DFT results

[LAK on r²SCAN geometries] a-InGaZnO₄ cooled at a rate of 270 × 10¹² K/s, In atom (bonded to 6 O at 2.11 to 2.28 Å), non-defective cell, melt-quench realization 8 (remark: such values missed their lab check, which had only other elements; a learned potential made the glass): quadrupole coupling constant C_Q of ¹¹⁵In = -179 MHz